PET-OMat-S (machine-learned potential) run on BaCu2AgIn in I4mm finished: heat of formation = -0.11 eV per atom
r2SCAN run on V6CrOsRu4 in Immm finished: heat of formation = -0.30 eV per atom
SevenNet-0 (machine-learned potential) run on HgZn2S3 in R3m finished: heat of formation = -0.55 eV per atom
optB88-vdW run on InMnI3 in C2/m (remark: not the ground state; doubtful: it includes the strain energy of another functional's geometry) finished: heat of formation = -0.82 eV per atom